Relaxed structures from a DFT study of Be on Pt's site at the intrinsic stacking fault on (111) in Pt (Fm-3m)

They can include metastable forms and reference structures, such as a clean host or a free molecule. Learned potentials proposed many of the starting structures, and made any amorphous part.

A guest at one site (BePt131), relaxed in r2SCAN:
132
Lattice="8.3613 -4.8274 0 0 9.6548 0 0 0 25.1164" pbc="T T T"
Pt 5.581 -3.218 2.242
Pt 4.185 -0.802 2.249
Pt 6.975 -0.803 2.242
Pt 5.577 1.61 2.242
Pt 1.398 4.025 2.249
Pt 4.183 4.024 2.242
Pt 6.972 4.025 2.249
Pt 0.004 6.441 2.242
Pt 2.792 6.441 2.242
Pt 1.398 -0.8 2.258
Pt 0.007 1.61 2.258
Pt 2.789 1.61 2.258
Pt 6.977 -4.022 4.535
Pt 2.791 -1.603 4.535
Pt 5.579 -1.607 4.518
Pt 4.181 0.806 4.535
Pt 6.972 0.807 4.518
Pt 0.008 3.217 4.535
Pt 2.788 3.217 4.535
Pt 5.579 3.22 4.518
Pt 1.398 5.634 4.518
Pt 4.185 5.634 4.518
Pt 0.006 8.052 4.535
Pt 1.398 0.807 4.563
Pt 4.192 -2.413 6.796
Pt 6.977 -2.414 6.803
Pt 0.005 0.003 6.847
Pt 2.791 0.003 6.847
Pt 5.584 -0.003 6.796
Pt 1.398 2.415 6.847
Pt 4.18 2.413 6.803
Pt 6.965 2.414 6.796
Pt 0.006 4.836 6.796
Pt 2.79 4.836 6.796
Pt 5.574 4.825 6.796
Pt 1.398 7.249 6.803
Pt 1.398 -0.762 9.14
Pt 4.212 -0.818 9.07
Pt 7.001 -0.813 9.068
Pt 0.039 1.591 9.14
Pt 2.757 1.591 9.14
Pt 5.555 1.592 9.068
Pt 4.157 4.014 9.068
Pt 6.945 4.01 9.07
Pt 1.398 4.056 9.07
Pt 5.602 6.419 9.068
Pt 0 6.469 9.068
Pt 2.797 6.469 9.068
Pt 6.973 0.807 11.348
Pt 4.185 5.634 11.348
Pt 7.044 -4.036 11.357
Pt 5.596 -1.617 11.352
Pt 2.77 -1.538 11.357
Pt 4.114 0.791 11.357
Pt 0.054 3.167 11.357
Pt 2.743 3.167 11.357
Pt 5.562 3.211 11.352
Pt 1.398 5.654 11.352
Pt 0.027 8.117 11.357
Be 1.4 0.807 11.609
Pt 1.398 -0.788 13.615
Pt 0.017 1.604 13.615
Pt 2.78 1.604 13.616
Pt 4.208 -0.815 13.676
Pt 6.991 -0.805 13.671
Pt 5.567 1.597 13.671
Pt 8.359 1.629 13.671
Pt 4.167 4.022 13.671
Pt 6.95 4.012 13.676
Pt 1.398 4.052 13.676
Pt 5.591 6.424 13.671
Pt 2.799 6.457 13.671
Pt 1.398 0.807 15.94
Pt 6.979 -4.023 15.967
Pt 2.791 -1.6 15.967
Pt 5.584 -1.61 15.975
Pt 4.179 0.805 15.967
Pt 6.973 0.807 15.977
Pt 0.01 3.216 15.967
Pt 2.787 3.216 15.967
Pt 5.574 3.218 15.975
Pt 1.398 5.64 15.975
Pt 4.186 5.634 15.977
Pt 0.006 8.055 15.967
Pt 4.187 -2.412 18.247
Pt 6.974 -2.412 18.24
Pt 0.006 0.003 18.235
Pt 2.791 0.003 18.235
Pt 5.58 0.002 18.247
Pt 1.398 2.415 18.235
Pt 4.184 2.415 18.24
Pt 6.972 2.416 18.247
Pt 0.005 4.831 18.247
Pt 2.792 4.831 18.247
Pt 5.578 4.829 18.247
Pt 1.398 7.245 18.24
Pt 5.581 -3.217 20.521
Pt 1.398 -0.801 20.516
Pt 4.185 -0.802 20.521
Pt 6.974 -0.804 20.521
Pt 0.006 1.611 20.516
Pt 2.791 1.611 20.516
Pt 5.577 1.611 20.521
Pt 1.398 4.025 20.521
Pt 4.184 4.024 20.521
Pt 6.973 4.025 20.521
Pt 0.005 6.441 20.521
Pt 2.791 6.441 20.521
Pt 6.974 -4.021 22.802
Pt 2.792 -1.605 22.802
Pt 5.58 -1.608 22.801
Pt 1.398 0.807 22.805
Pt 4.184 0.806 22.802
Pt 6.972 0.807 22.8
Pt 0.006 3.219 22.802
Pt 2.79 3.219 22.802
Pt 5.578 3.22 22.801
Pt 1.398 5.635 22.801
Pt 4.185 5.634 22.8
Pt 0.005 8.05 22.802
Pt 4.186 -2.411 25.08
Pt 6.974 -2.412 25.082
Pt 0.005 0.002 25.09
Pt 2.791 0.002 25.09
Pt 5.579 0.002 25.08
Pt 1.398 2.416 25.09
Pt 4.184 2.415 25.082
Pt 6.972 2.416 25.08
Pt 0.005 4.83 25.08
Pt 2.791 4.83 25.08
Pt 5.579 4.829 25.08
Pt 1.398 7.245 25.082

A guest at one site (BePt131), relaxed in r2SCAN:
132
Lattice="8.3613 -4.8274 0 0 9.6548 0 0 0 25.1164" pbc="T T T"
Pt 5.573 -3.214 2.244
Pt 6.965 -0.8 2.241
Pt 8.36 1.613 2.244
Pt 6.967 4.028 2.24
Pt 2.785 6.44 2.24
Pt 1.394 -0.797 2.256
Pt 4.178 -0.797 2.256
Pt 0.002 1.613 2.256
Pt 2.786 1.613 2.28
Pt 5.569 1.613 2.256
Pt 1.394 4.024 2.256
Pt 4.177 4.024 2.256
Pt 2.786 -1.6 4.53
Pt 5.58 -1.607 4.526
Pt 6.972 0.803 4.526
Pt 0.002 3.22 4.53
Pt 5.569 3.22 4.53
Pt 8.352 3.22 4.526
Pt 1.394 5.644 4.526
Pt 4.177 5.644 4.526
Pt 6.96 5.631 4.526
Pt 1.392 0.809 4.568
Pt 4.179 0.809 4.568
Pt 2.786 3.223 4.568
Pt 4.184 -2.374 6.806
Pt 6.995 -2.432 6.806
Pt 5.598 -0.011 6.8
Pt 6.938 2.396 6.806
Pt 0.032 4.818 6.806
Pt 5.539 4.818 6.806
Pt 8.334 4.817 6.8
Pt 2.786 4.861 6.8
Pt 1.387 7.281 6.806
Pt 2.786 0.051 6.866
Pt 1.432 2.395 6.866
Pt 4.139 2.395 6.866
Pt 5.573 -3.214 9.049
Pt 8.36 1.613 9.049
Pt 6.973 -0.804 9.053
Pt 1.421 -0.744 9.058
Pt 4.15 -0.744 9.058
Pt 0.062 1.611 9.058
Pt 5.51 1.611 9.058
Pt 1.426 3.974 9.058
Pt 4.145 3.974 9.058
Pt 6.959 4.023 9.053
Pt 2.785 6.449 9.053
Be 2.784 1.612 9.263
Pt 6.986 -3.999 11.335
Pt 5.545 -1.597 11.335
Pt 1.414 0.822 11.294
Pt 4.157 0.822 11.294
Pt 6.946 0.829 11.335
Pt 2.785 3.196 11.294
Pt 1.385 5.608 11.335
Pt 4.186 5.608 11.335
Pt 0.026 8.057 11.335
Pt 8.336 -1.592 11.351
Pt 5.596 3.236 11.35
Pt 2.785 8.023 11.351
Pt 2.785 1.614 13.649
Pt 5.572 -3.214 13.668
Pt 1.391 -0.798 13.672
Pt 4.18 -0.798 13.672
Pt 6.968 -0.801 13.671
Pt 0 1.611 13.672
Pt 5.571 1.611 13.672
Pt 8.36 1.613 13.668
Pt 1.394 4.027 13.672
Pt 4.176 4.027 13.672
Pt 6.964 4.026 13.671
Pt 2.785 6.443 13.671
Pt 6.969 -4.017 15.974
Pt 2.785 -1.607 15.979
Pt 5.57 -1.603 15.974
Pt 8.358 -1.604 15.979
Pt 1.395 0.811 15.971
Pt 4.176 0.811 15.971
Pt 6.963 0.81 15.974
Pt 2.785 3.219 15.971
Pt 5.574 3.224 15.979
Pt 1.392 5.633 15.974
Pt 4.179 5.633 15.974
Pt 0.001 8.052 15.974
Pt 8.36 -4.823 18.247
Pt 4.179 -2.41 18.246
Pt 6.966 -2.409 18.246
Pt 2.785 0.005 18.246
Pt 5.573 0.004 18.247
Pt 8.359 0.005 18.246
Pt 1.392 2.418 18.246
Pt 4.179 2.418 18.246
Pt 6.967 2.418 18.246
Pt 2.785 4.832 18.247
Pt 5.573 4.832 18.246
Pt 1.392 7.245 18.246
Pt 5.573 -3.214 20.519
Pt 1.392 -0.799 20.525
Pt 4.179 -0.799 20.525
Pt 6.968 -0.801 20.522
Pt -0.001 1.612 20.525
Pt 2.785 1.613 20.527
Pt 5.571 1.612 20.525
Pt 8.36 1.613 20.519
Pt 1.393 4.027 20.525
Pt 4.177 4.027 20.525
Pt 6.964 4.026 20.522
Pt 2.785 6.443 20.522
Pt 6.966 -4.019 22.802
Pt 2.785 -1.603 22.804
Pt 5.573 -1.605 22.802
Pt 1.392 0.809 22.812
Pt 4.179 0.809 22.812
Pt 6.967 0.808 22.802
Pt 0 3.222 22.804
Pt 2.785 3.223 22.812
Pt 5.571 3.222 22.804
Pt 8.359 3.222 22.802
Pt 1.392 5.637 22.802
Pt 4.179 5.637 22.802
Pt 8.359 -4.823 25.087
Pt 4.18 -2.407 25.082
Pt 6.968 -2.411 25.082
Pt 2.785 0.006 25.094
Pt 5.573 0.004 25.087
Pt 1.393 2.417 25.094
Pt 4.177 2.417 25.094
Pt 6.965 2.416 25.082
Pt 0.001 4.831 25.082
Pt 2.785 4.832 25.087
Pt 5.57 4.831 25.082
Pt 1.391 7.247 25.082

A guest at one site (BePt131), relaxed in r2SCAN:
132
Lattice="8.3613 -4.8274 0 0 9.6548 0 0 0 25.1164" pbc="T T T"
Pt 0 9.653 -0.001
Pt 4.186 -0.811 2.248
Pt 6.969 -0.8 2.248
Pt 5.568 1.605 2.248
Pt 1.393 4.028 2.248
Pt 4.176 4.016 2.248
Pt 2.794 6.432 2.248
Pt 0 1.607 2.287
Pt 2.785 1.606 2.253
Pt 6.969 4.021 2.287
Pt 0 6.437 2.253
Pt 5.577 6.433 2.253
Pt 1.394 8.848 2.287
Pt 5.605 -1.622 4.535
Pt 4.156 0.783 4.535
Pt 6.963 0.835 4.535
Pt 0 3.246 4.526
Pt 2.757 3.205 4.535
Pt 5.549 3.202 4.526
Pt 4.206 5.61 4.535
Pt 1.399 5.663 4.535
Pt 2.813 8.03 4.526
Pt 1.356 0.781 4.59
Pt 7.006 5.609 4.59
Pt 0 8.088 4.59
Pt 6.998 -2.468 6.788
Pt 4.18 -2.413 6.791
Be 0 0.006 6.85
Pt 2.726 0 6.788
Pt 5.575 0 6.792
Pt 1.364 2.359 6.788
Pt 4.182 2.414 6.791
Pt 7 2.466 6.788
Pt 0 4.825 6.791
Pt 2.788 4.827 6.792
Pt 5.636 4.828 6.788
Pt 1.363 7.293 6.788
Pt 5.548 -3.203 9.048
Pt 1.356 -0.783 8.981
Pt 4.155 -0.783 9.041
Pt 6.963 -0.838 9.041
Pt 0 1.565 8.981
Pt 2.814 1.625 9.048
Pt 5.607 1.621 9.041
Pt 1.4 3.989 9.041
Pt 4.208 4.045 9.041
Pt 7.006 4.045 8.981
Pt 0 6.406 9.048
Pt 2.756 6.449 9.041
Pt 6.971 -4.024 11.305
Pt 2.8 -1.615 11.343
Pt 5.581 -1.608 11.35
Pt 1.391 0.804 11.305
Pt 4.178 0.8 11.35
Pt 6.965 0.81 11.35
Pt 0 3.233 11.343
Pt 2.782 3.219 11.35
Pt 5.563 3.212 11.343
Pt 1.397 5.638 11.35
Pt 4.184 5.628 11.35
Pt 0 8.05 11.305
Pt 5.58 -3.221 13.673
Pt 1.393 -0.803 13.657
Pt 4.183 -0.807 13.683
Pt 6.97 -0.802 13.683
Pt 0 1.608 13.657
Pt 2.782 1.606 13.673
Pt 5.572 1.61 13.683
Pt 1.392 4.026 13.683
Pt 4.18 4.02 13.683
Pt 6.97 4.024 13.657
Pt 0 6.443 13.673
Pt 2.791 6.437 13.683
Pt 6.969 -4.023 15.973
Pt 2.782 -1.606 15.978
Pt 5.573 -1.61 15.982
Pt 1.393 0.804 15.973
Pt 4.182 0.807 15.982
Pt 6.97 0.803 15.982
Pt 0 3.212 15.978
Pt 2.79 3.218 15.982
Pt 5.58 3.221 15.978
Pt 1.393 5.63 15.982
Pt 4.181 5.634 15.982
Pt 0 8.047 15.973
Pt 4.18 -2.414 18.25
Pt 0 -0.001 18.248
Pt 4.182 2.413 18.25
Pt 0 4.826 18.25
Pt 6.969 -2.416 18.25
Pt 2.786 -0.001 18.25
Pt 5.575 -0.001 18.25
Pt 1.393 2.411 18.25
Pt 6.969 2.414 18.25
Pt 2.788 4.827 18.25
Pt 5.576 4.827 18.25
Pt 1.393 7.242 18.25
Pt 4.181 -0.807 20.525
Pt 6.969 -0.806 20.525
Pt 0 1.607 20.532
Pt 2.787 1.607 20.526
Pt 5.574 1.608 20.525
Pt 1.393 4.022 20.525
Pt 4.181 4.021 20.525
Pt 6.969 4.022 20.532
Pt 0 6.436 20.526
Pt 2.788 6.435 20.525
Pt 5.576 6.435 20.526
Pt 1.393 8.849 20.532
Pt 5.576 -1.612 22.805
Pt 1.393 0.802 22.815
Pt 4.18 0.801 22.805
Pt 6.968 0.804 22.805
Pt 0 3.217 22.81
Pt 2.786 3.216 22.805
Pt 5.574 3.216 22.81
Pt 1.395 5.632 22.805
Pt 4.182 5.629 22.805
Pt 6.969 5.629 22.815
Pt 0 8.045 22.815
Pt 2.788 8.043 22.81
Pt 6.971 -2.419 25.094
Pt 2.783 -0.003 25.094
Pt 5.575 -0.002 25.084
Pt 1.391 2.408 25.094
Pt 4.182 2.412 25.08
Pt 6.97 2.415 25.094
Pt 0 4.824 25.08
Pt 2.788 4.825 25.084
Pt 5.579 4.825 25.094
Pt 1.392 7.243 25.094
Pt 4.18 7.239 25.08

A guest at one site (BePt131), relaxed in r2SCAN:
132
Lattice="8.3613 -4.8274 0 0 9.6548 0 0 0 25.1164" pbc="T T T"
Pt 2.788 0.041 0.039
Pt 1.431 2.392 0.038
Pt 4.145 2.392 0.038
Pt 5.575 -3.219 2.241
Pt 1.425 -0.753 2.24
Pt 4.15 -0.753 2.24
Pt 6.968 -0.805 2.24
Pt 0.061 1.608 2.24
Be 2.788 1.613 2.233
Pt 5.514 1.608 2.24
Pt 1.424 3.969 2.24
Pt 4.151 3.969 2.24
Pt 6.968 4.022 2.24
Pt 0 6.436 2.241
Pt 2.788 6.435 2.24
Pt 1.431 0.825 4.442
Pt 4.144 0.825 4.442
Pt 2.788 3.175 4.442
Pt 6.994 -4.002 4.501
Pt 5.543 -1.598 4.501
Pt 8.335 -1.595 4.509
Pt 6.942 0.825 4.501
Pt 5.602 3.233 4.509
Pt 1.388 5.598 4.501
Pt 4.187 5.598 4.501
Pt 2.788 8.014 4.509
Pt 0.032 8.056 4.501
Pt 2.788 0 6.742
Pt 1.395 2.412 6.742
Pt 4.18 2.412 6.742
Pt 6.962 -2.409 6.783
Pt 0.005 0.002 6.777
Pt 5.57 0.002 6.777
Pt 8.354 0.001 6.783
Pt 6.974 2.418 6.783
Pt 2.788 4.821 6.777
Pt 5.583 4.829 6.783
Pt 1.396 7.232 6.783
Pt 4.179 7.232 6.783
Pt 1.397 -0.802 9.042
Pt 4.178 -0.802 9.042
Pt 0.005 1.609 9.042
Pt 2.788 1.608 9.023
Pt 5.57 1.609 9.042
Pt 1.396 4.017 9.042
Pt 4.179 4.017 9.042
Pt 5.575 -3.219 9.053
Pt 6.969 -0.806 9.057
Pt 6.967 4.021 9.057
Pt 0 6.435 9.053
Pt 2.788 6.436 9.057
Pt 1.394 0.803 11.345
Pt 4.181 0.803 11.345
Pt 2.788 3.217 11.345
Pt 2.788 -1.608 11.35
Pt 5.576 -1.611 11.353
Pt 6.969 0.802 11.353
Pt 0.002 3.216 11.35
Pt 5.573 3.216 11.35
Pt 8.36 3.217 11.353
Pt 1.395 5.632 11.353
Pt 4.18 5.632 11.353
Pt 6.967 5.629 11.353
Pt 5.575 -3.219 13.686
Pt 1.395 -0.805 13.685
Pt 4.18 -0.805 13.685
Pt 6.967 -0.805 13.686
Pt 0.002 1.608 13.685
Pt 2.788 1.608 13.684
Pt 5.573 1.608 13.685
Pt 1.394 4.02 13.685
Pt 4.181 4.02 13.685
Pt 6.969 4.022 13.686
Pt 0 6.435 13.686
Pt 2.788 6.435 13.686
Pt 6.97 -4.023 15.987
Pt 5.573 -1.609 15.987
Pt 1.395 0.804 15.994
Pt 4.18 0.804 15.994
Pt 6.967 0.804 15.987
Pt 0 3.217 15.988
Pt 2.788 3.215 15.994
Pt 5.575 3.217 15.988
Pt 1.394 5.629 15.987
Pt 4.181 5.629 15.987
Pt 0.002 8.046 15.987
Pt 2.788 8.044 15.988
Pt 4.182 -2.413 18.256
Pt 6.969 -2.416 18.256
Pt 0 -0.001 18.261
Pt 2.788 0.001 18.267
Pt 5.575 -0.001 18.261
Pt 1.395 2.412 18.267
Pt 4.18 2.412 18.267
Pt 6.967 2.411 18.256
Pt 0.002 4.826 18.256
Pt 2.788 4.826 18.261
Pt 5.573 4.826 18.256
Pt 1.393 7.242 18.256
Pt 5.575 -3.219 20.531
Pt 1.396 -0.802 20.541
Pt 4.179 -0.802 20.541
Pt 6.967 -0.805 20.526
Pt 0.005 1.608 20.541
Pt 5.57 1.608 20.541
Pt 1.396 4.018 20.541
Pt 4.179 4.018 20.541
Pt 6.969 4.023 20.526
Pt 0 6.436 20.531
Pt 2.788 6.434 20.526
Pt 2.788 1.608 20.563
Pt 2.788 -1.606 22.816
Pt 5.581 -1.612 22.811
Pt 6.974 0.799 22.811
Pt 0.004 3.215 22.816
Pt 5.571 3.215 22.816
Pt 8.355 3.215 22.811
Pt 1.395 5.638 22.811
Pt 4.18 5.638 22.811
Pt 6.963 5.626 22.811
Pt 1.394 0.804 22.852
Pt 4.181 0.804 22.852
Pt 2.788 3.217 22.852
Pt 4.187 -2.382 25.097
Pt 6.994 -2.436 25.097
Pt 5.601 -0.016 25.089
Pt 6.943 2.391 25.097
Pt 0.032 4.815 25.097
Pt 5.543 4.815 25.097
Pt 8.335 4.811 25.089
Pt 2.788 4.857 25.089
Pt 1.388 7.273 25.097

A guest at one site (BePt131), relaxed in r2SCAN:
132
Lattice="8.3613 -4.8274 0 0 9.6548 0 0 0 25.1164" pbc="T T T"
Pt 4.155 -0.787 2.223
Pt 6.962 -0.839 2.223
Pt -0.001 1.564 2.166
Pt 2.812 1.621 2.231
Pt 5.604 1.618 2.223
Pt 1.398 3.988 2.223
Pt 4.205 4.041 2.223
Pt 7.004 4.041 2.165
Pt -0.001 6.405 2.231
Pt 2.756 6.446 2.223
Pt 5.548 6.449 2.231
Pt 1.356 8.869 2.165
Pt 5.566 -1.609 4.509
Pt 1.393 0.802 4.47
Pt 4.186 0.807 4.509
Pt 6.969 0.795 4.509
Pt -0.001 3.211 4.504
Pt 2.794 3.218 4.509
Pt 5.578 3.218 4.504
Pt 1.391 5.622 4.509
Pt 4.174 5.635 4.509
Pt 6.967 5.629 4.47
Pt -0.001 8.043 4.469
Pt 2.782 8.046 4.504
Pt 6.969 -2.42 6.774
Pt 2.782 -0.002 6.774
Pt 5.574 -0.002 6.785
Pt 1.391 2.408 6.774
Pt 4.179 2.411 6.789
Pt 6.969 2.415 6.774
Pt -0.001 4.827 6.789
Pt 2.786 4.825 6.785
Pt 5.578 4.825 6.774
Pt 1.391 7.242 6.774
Pt 4.181 7.238 6.789
Pt -0.001 9.652 6.753
Pt -0.001 1.605 9.044
Pt 2.785 1.606 9.049
Pt 6.969 4.021 9.044
Pt -0.001 6.436 9.049
Pt 5.575 6.433 9.049
Pt 1.392 8.849 9.044
Pt 4.179 -0.806 9.053
Pt 6.967 -0.808 9.053
Pt 5.575 1.607 9.053
Pt 1.393 4.019 9.053
Pt 4.181 4.021 9.053
Pt 2.785 6.435 9.053
Pt 5.575 -1.612 11.354
Pt 1.392 0.801 11.35
Pt 4.179 0.801 11.354
Pt 6.967 0.804 11.354
Pt -0.001 3.217 11.356
Pt 2.785 3.215 11.354
Pt 5.572 3.215 11.356
Pt 1.393 5.631 11.354
Pt 4.181 5.628 11.354
Pt 6.968 5.629 11.35
Pt -0.001 8.045 11.35
Pt 2.788 8.042 11.356
Pt 4.179 -0.805 13.688
Pt 6.967 -0.808 13.688
Pt 0 1.606 13.692
Pt 2.788 1.608 13.686
Pt 5.576 1.608 13.688
Pt 1.394 4.019 13.688
Pt 4.182 4.022 13.688
Pt 6.969 4.022 13.692
Pt 0 6.433 13.686
Pt 2.785 6.435 13.688
Pt 5.573 6.435 13.686
Pt 1.392 8.849 13.692
Pt 5.575 -1.612 15.989
Pt 1.392 0.801 15.998
Pt 4.179 0.802 15.989
Pt 6.967 0.804 15.989
Pt 0 3.214 15.993
Pt 2.785 3.215 15.989
Pt 5.575 3.217 15.993
Pt 1.393 5.631 15.989
Pt 4.181 5.629 15.989
Pt 6.969 5.629 15.998
Pt 0 8.045 15.998
Pt 2.785 8.044 15.993
Pt 6.969 -2.42 18.268
Pt 2.782 -0.003 18.268
Pt 5.574 -0.002 18.257
Pt 1.391 2.408 18.268
Pt 4.181 2.412 18.253
Pt 6.969 2.415 18.268
Pt -0.001 4.823 18.253
Pt 2.786 4.825 18.257
Pt 5.578 4.825 18.268
Pt 1.391 7.242 18.268
Pt 4.179 7.239 18.253
Pt -0.001 9.652 18.289
Pt 4.186 -0.812 20.533
Pt 6.969 -0.8 20.533
Pt 2.782 1.604 20.538
Pt 5.566 1.604 20.533
Pt 1.391 4.028 20.533
Pt 4.174 4.015 20.533
Pt -0.001 6.439 20.538
Pt 2.794 6.432 20.533
Pt 5.578 6.432 20.538
Pt -0.001 1.606 20.573
Pt 6.967 4.02 20.573
Pt 1.393 8.848 20.573
Pt 5.604 -1.623 22.819
Pt 4.155 0.782 22.819
Pt 6.962 0.834 22.819
Pt -0.001 3.245 22.811
Pt 2.756 3.204 22.819
Pt 5.548 3.201 22.811
Pt 4.205 5.609 22.819
Pt 1.398 5.661 22.819
Pt 2.812 8.029 22.811
Pt 1.356 0.781 22.877
Pt 7.004 5.608 22.877
Pt -0.001 8.085 22.877
Be 8.36 -4.827 25.08
Pt 6.998 -2.469 25.079
Pt 2.725 -0.003 25.079
Pt 5.574 -0.002 25.079
Pt 1.362 2.358 25.079
Pt 4.18 2.411 25.079
Pt 6.998 2.464 25.079
Pt -0.001 4.825 25.079
Pt 2.786 4.825 25.079
Pt 5.635 4.825 25.079
Pt 4.18 7.239 25.079
Pt 1.362 7.292 25.079
